Calculated properties

SG4 gives K replacing La (next to 4 Ga and 8 Si) in La₂GaSi₃ (Fmmm) (dopant: K, 25%) an average DOS within approximately ±0.4 eV of the Fermi level of 0.483 states/eV per atom.
PBEsol gives the (112̄0) surface plane of ZnAlAsS (R3m) (3.9 Å thick) a conduction band minimum below the vacuum level of 3.3 eV.
PBEsol gives a neutral Ti antisite on the Sb site (next to 10 Ti) in Ti₁₀PtSb₅ (I422) (32-atom supercell) an average DOS within approximately ±0.4 eV of the Fermi level of 1.005 states/eV per atom.
PBEsol gives FeRh₄AuGa₂ (P4/mmm) a computed band gap of 0.0 eV.
MACE-MPA-0 (machine-learned potential) predicts that a neutral O interstitial in Lu₂O₂S (P3̄m1) (vs. pure elements, 30 atoms/cell) has an energy of formation of -0.6 eV.
rev-vdW-DF2 gives the (010) surface plane of La₂PdIn₂ (C2/m) (4.0 Å thick) an average DOS within approximately ±0.2 eV of the Fermi level of 1.139 states/eV per atom.
HSE06 predicts that HfTi₂N (Cmmm) has a computed band gap of 0.0 eV.
BLYP gives the (110) surface plane of half-Heusler YbPdBi (7.0 Å thick) (remark: 4f levels left out) a computed band gap of 0.0 eV.
r²SCAN gives a neutral In vacancy (site 3 of 4) in In4Ga2As3Sb3 (P1) (36-atom cell, from the pure elements) (remark: doubtful) an energy of formation of 3.2 eV.
HSE06 predicts that a neutral missing Ag atom in Mo₇Ag (P4/mmm) (32-atom supercell, Mo-rich conditions) (remark: doubtful: it includes the strain energy of another functional's geometry) has an energy of formation of 4.1 eV.
PBEsol predicts that Hg replacing Ga (14-fold site) in Ir₃PtGa₄ (P4/mmm) (1/16 substitution) has an average DOS within approximately ±0.4 eV of the Fermi level of 0.282 states/eV per atom.
BEEF-vdW gives a neutral missing As atom (site 1 of 3) in In₃Al₂As₅ (C2/m) (30-atom supercell) an average DOS within approximately ±0.4 eV of the Fermi level of 0.361 states/eV per atom.
PBE0 gives HgZn₂S₂Se (P3m1) a computed width of the largest electronic gap close to E_F of 1.394 eV and a computed highest occupied to lowest unoccupied eigenvalue gap of 1.394 eV.
HSE06 predicts that a neutral missing Pd atom in Ca₄PdAg (P4/mmm) (vs. pure elements, 24 atoms/cell) (remark: doubtful: it includes the strain energy of another functional's geometry) has an energy of formation of 2.1 eV.
r2SCAN-L predicts that Pt₄S₃Se₅ (Pm) has a computed E_g^dir of 0.580 eV.
PBEsol gives HfPdZn4 (P4/mmm) an average DOS within approximately ±0.2 eV of the Fermi level of 0.450 states/eV per atom.
r2SCAN+D3(BJ)-ATM predicts that a neutral missing Sc atom (site 2 of 2) in Sc₃In₃Ga₂N₈ (P2/m) (32-atom supercell) (remark: doubtful: the moment doesn't fit the electron count, so bands are partly filled on this k-mesh) has a total magnetic moment per cell of 2.821 Bohr magnetons and a maximum site-projected spin moment of 0.252 Bohr magnetons.
r2SCAN+SOC predicts that the (010) surface plane of Hf₃P (Cmcm) (10.2 Å thick) (remark: doubtful: it includes the strain energy of another functional's geometry) has an E_surf of 2.0 J/m2.
vdW-DF3-opt2 predicts that the (001) surface plane of ZrPtGa₂ (Pnma) (19.7 Å thick) has an average DOS within approximately ±0.2 eV of the Fermi level of 0.405 states/eV per atom.
HSE06 gives Mo replacing Ti (site 2 of 2) in Ti₃CrC₄ (R3̄m) (1/12 substitution) (remark: doubtful) an average DOS within approximately ±0.4 eV of the Fermi level of 0.166 states/eV per atom, a spin polarisation in the vicinity of the Fermi level of 17.83 %, a total magnetic moment per cell of 7.745 Bohr magnetons and a maximum site-projected spin moment of 1.991 Bohr magnetons.
r2SCAN+SOC gives the (101̄0) surface plane of Sr₆RhGa₂ (P6̄2m) (15.3 Å thick) an average DOS within approximately ±0.2 eV of the Fermi level of 0.767 states/eV per atom.
HISS+SOC gives the (101) surface of PtTe (P42/mmc) (6.8 Å film) (remark: doubtful: it includes the strain energy of another functional's geometry) an E_surf of 0.7 J/m2.
PBEsol predicts that La substituting for Gd in GdH2O2Cl (P21/m) (1 in 4) has an a-axis length of 6.168 Å, a unit cell dimension b of 3.763 Å, a cell length c of 6.645 Å, a ⟨d⟩ from the doped site to its 6 NNs of 2.486 Å and a volume change per atom of 2.352 %.
LDA gives Zr₂AgAuZn₄ (Amm2) an average DOS within approximately ±0.4 eV of the Fermi level of 0.499 states/eV per atom.
BEEF-vdW predicts that SrCa3Pt2Cu2Al8 (Cm) (remark: doubtful: it includes the strain energy of another functional's geometry) has a formation energy referenced to the Amm2 phases of Sr₂PtCuAl₄ and Ca₂PtCuAl₄ of 6.316 meV atom⁻¹.
HSE06 predicts that Pd replacing Sn in stannite-type Cu₂ZnSnSe₄ (1/4 substitution) (remark: doubtful: a missing or small moment may come from starting with too little spin, or none) has a computed highest occupied to lowest unoccupied eigenvalue gap of 0.000 eV.
r²SCAN gives a neutral Mo antisite on the Al site (4-fold site) in MoCu₂Al₆ (P3̄m1) (36-atom supercell) (remark: doubtful: the cell's symmetry or starting geometry may have kept it from a lower structure) a mean radial shift ⟨Δr⟩ of the defect's first neighbours (negative if inward) of 0.058 Å and a maximum host-atom displacement of 0.476 Å.
r2SCAN+SOC gives Ti₃Zn₃N (Fd3̄m) an average DOS within approximately ±0.4 eV of the Fermi level of 0.683 states/eV per atom.
PBEsol gives Na₂ThAs₂ (P3̄m1) a bulk modulus of 45 GPa.
HISS+SOC gives the (100) surface of CdSnZn2Te4 (I-4) (13.0 Å film) (remark: doubtful: the cells may differ in a second way, such as a distortion that only some of them made, so their differences needn't come from the stated change) a computed E_g^dir of 1.446 eV.
vdW-DF2 gives a sheet of AsSe2 (C2/m) (2 layers) a computed band gap of 0.8 eV.
r2SCAN+rVV10 predicts that CsTiSe₂ (C2/c) has a maximum site-projected spin moment of 0.855 Bohr magnetons.